Mo5W (P2/m) (-1% uniaxial strain along [100]) was studied in EAM (force field), where its mean atomic volume equals 16 Å3/atom.
CoGe4Ni2Ru (Pm) (+1.2% uniaxial strain along [010]) was studied in SevenNet-0 (machine-learned potential) (remark: doubtful: it relaxed to a cell whose proportions differ from the given one's by over 8%), where its strain energy per atom equals 0.093 meV atom⁻¹ and its uniaxial normal stress (compression negative) equals 0.177 GPa.
Within PET-OMat-S (machine-learned potential), NaLiTa2O4 (P-3m1) (-0.8% biaxial strain in the (0001) plane) is found to have a strain energy per atom of 2.033 meV atom⁻¹ and a ⟨σ_∥⟩ (tension positive) of -3.905 GPa.
Within DFT (PBE), Al3P2Sb (P3m1) (on the lattice of Ga3P2Sb) is found to have a lowest Γ-point phonon frequency excluding acoustic modes (imaginary reported as negative) of 61.90 cm-1.
Within r²SCAN+D3(BJ), W3ReS4Se4 (P3m1) (-2% biaxial strain in the (0001) plane) is found to have a cell parameter a of 3.170 angstrom, a c of 25.68 angstrom, a mass density of 8.784 g/cm3, an average nearest-neighbor distance ⟨d_NN⟩ of 2.435 angstrom, a distance from tungsten to the closest atom in its first coordination shell of 2.398 angstrom and a first-shell W bond distance (max.) of 2.515 angstrom.
1T-MoS2 was studied in PBE+D3(BJ), where its average DOS within approximately ±0.2 eV of the Fermi level equals 0.423 states/eV per atom and its total energy with respect to the R3m structure equals 266.8 meV atom⁻¹.
Within MACE-MPA-0 (machine-learned potential), InSe4Ta4Te4 (F-43m) is found to have a bulk elastic modulus of 53 GPa.
hcp Pt (P63/mmc) was studied in TPSS, where its average DOS within approximately ±0.2 eV of the Fermi level equals 1.754 states/eV per atom and its mean Fermi velocity ⟨v_F⟩ equals 3.997 10⁵ m/s.